Meep, on r2SCAN gives LaIr3SiB [P-6m2] a contrast for dense lines and spaces on the mask of 98.6 % and a best focus (BF) difference between two pitches on the photomask of 6.2 nm. r2SCAN+U predicts that AlTiB2O6 [C2/c] has a compression modulus of 228 GPa. Boltzmann equation in r2SCAN+rVV10 predicts that Cd4PTe2I [Pmn21] (temperature: 300) has an average lattice thermal conductivity at 300 K (r2SCAN+rVV10) of 1.05 W m⁻¹ K⁻¹, a κ_lat along the lowest-conductivity axis (T = 300 K, BTE, r²SCAN) of 0.93 W m⁻¹ K⁻¹, a r2SCAN Boltzmann-transport lattice thermal conductivity anisotropy (highest/lowest direction) at 300 K of 1.23, a mean relative spectral width of the phonon modes at 300 K from Boltzmann transport theory at the r²SCAN level of 4.40 % and a proportion of κ_L due to wave-like phonon tunnelling at 300 K (Boltzmann equation, r2SCAN) of 9.00 %. r2SCAN meta-GGA gives Rh3Zn2Al [P4/mmm] a calculated density of 9.76 g cm⁻³, an energy above the convex hull of competing phases of -1 meV/atom, a cohesive energy per atom of 4.53 eV per atom and an electronic density of states at the Fermi level N(E_F) of 0.33 per eV per atom. r2SCAN+rVV10 gives LuPtH [P63/mmc] a formation enthalpy of -0.62 eV per atom. r2SCAN meta-GGA predicts that the (100) surface of Ag2BiZn2AlTe2O12 [I41/acd] (remark: may be polar) has a surface energy per unit area of 1.03 J/m2. r2SCAN meta-GGA predicts that Li2ScAlS4 [C2] has a static k value of 18.9. r2SCAN+rVV10 gives a (210)-oriented TaOsAs surface [Pnma] a surface energy per unit area of 1.62 J/m2.